Computed values

Crystal  Space group  System  Method  Remark  Result  expt.
monoclinic potassium iron selenide (KFeSe2)  C2/c, no. 15  Co_Fe, 1 in 8  HSEsol  -  calculated largest eigenvalue gap in the neighborhood of the Fermi level 1.419 eV; calculated energy gap between occupied and unoccupied states 1.419 eV; net magnetic moment of the simulation cell (spin only) 1 μB; largest on-site spin moment 3.612 μB  -
hexagonal ordered In0.5Ga0.5Se  P63mc, no. 186  2D sheet, 1 layer  LDA  doubtful  conduction band minimum below the vacuum level 4.46 eV  -
cubic C (carbon)  Fd-3m, no. 227  (110) face, 8.8 Å film, hydrogen-capped  r²SCAN  -  conduction band minimum below the vacuum level 0.61 eV  -
BAs (boron arsenide)  -  2D sheet  HSE  -  conduction band minimum below the vacuum level 4.01 eV  -
cubic Al3BN4  P-43m, no. 215  -  GGA-PBEsol  -  highest zone-center phonon frequency of the computed cell 759.2 1/cm; mixing energy relative to BN and AlN in the F-43m structure 216.0 meV atom⁻¹  -
tetragonal calcium beryllium germanide (CaBe2Ge2)  P4/nmm, no. 129  (100) face, 8.1 Å film  PW91  -  work function 4.05 eV  -
BiIr2NbS8  Pmn21  sheet, 1 layer  HSE  -  calculated electronic band gap 0.89 eV  -
tetragonal ordered W0.5Mo0.5Si2  P4/mmm, no. 123  (101) face, 5.9 Å film  PW91  doubtful: it includes the strain energy of another functional's geometry  γ_surf 2.15 J m-2  -
zincblende mercury selenide  -  (110) face, 13.1 Å film  GGA-PBEsol  -  γ_surf 0.20 J m-2  -
cubic ordered InP0.75Sb0.25  P-43m, no. 215  neutral H_i, 32-atom cell, from the pure elements  LDA  doubtful: it includes the strain energy of another functional's geometry  formation enthalpy 0.82 eV  -
InGaPAs  P3m1  (11-20) surface, 6.2 Å film  r2SCAN+D3(BJ)  doubtful: it includes the strain energy of another functional's geometry  γ_surf 0.79 J m-2  -
wurtzite indium arsenide  -  (10-10) face, 11.2 Å film  GGA-PBEsol  -  conduction band minimum below the vacuum level 4.31 eV  InAs (zincblende, F-43m): electron affinity 4.9 eV (298 K)
tetragonal BiVO4 (bismuth vanadate)  P4/nbm, no. 125  -  r2SCAN+rVV10  -  E_form -2.12 eV/atom  -
VO2 (vanadium dioxide)  -  (100)-oriented film, about 9 Å thick, with S for the outermost O  GGA-PBE  -  mean nearest-neighbor separation 1.920 Å; thickness t measured between outermost atomic centres 9.943 Å; nearest-neighbour separation between a substitutional atom and the host film 2.263 Å  -
trigonal ordered In0.5Ga0.5Sb  P3m1, no. 156  (11-20) face, 6.8 Å film  GGA-PBE  -  ionization energy 4.89 eV  -
calcium magnesium antimonide (CaMg2Sb2)  -  (0001)-oriented film, about 8 Å thick, with Pb for the outermost Mg  HSE06@PBE  doubtful: the gap is so narrow that the bands may be crossed or inverted  calculated min. direct gap 0.235 eV  -
monoclinic palladium nickel silicide (PdNiSi2)  P21/m, no. 11  (010) face, 6.8 Å film  GGA-PBE  doubtful: it includes the strain energy of another functional's geometry  γ_surf 1.63 J m-2  -
tetragonal Re-Ir compound Re3Ir  I4/mmm, no. 139  neutral Ir_Re (site 1 of 2), 32-atom cell, Re-rich  MACE-MPA-0 (machine-learned potential)  -  formation enthalpy 0.09 eV  -
orthorhombic ordered In0.5Al0.5N  Pna21, no. 33  (100) face, 5.8 Å film  PBE+D3(BJ)  -  ionization energy 5.26 eV  -
trigonal gallium aluminum antimonide (Ga2AlSb3)  P3m1, no. 156  (11-20) face, 6.6 Å film  r²SCAN  -  conduction band minimum below the vacuum level 4.67 eV  -
trigonal ordered PtTe1.75S0.25  P3, no. 143  Br_Te (site 2 of 3), 1 in 21  optB88-vdW  -  electronic density of states near the Fermi level (within about 0.4 eV) 0.390 states/eV per atom  -
orthorhombic Rb2S (rubidium sulfide)  Pnma, no. 62  -  GGA-PBEsol  -  E_form -1.03 eV/atom  Rb2S (Fm-3m): formation enthalpy -83.2 kcal/mol (298 K)
rock-salt ZrC  Fm-3m  -  optB86b-vdW  -  electronic density of states near the Fermi level (within about 0.4 eV) 0.158 states/eV per atom  -
Ba2SnTiO6  Amm2  -  GGA-PBEsol  -  lattice parameter a 8.036 Å; unit cell dimension b 5.768 Å; c-axis lattice parameter 5.793 Å  -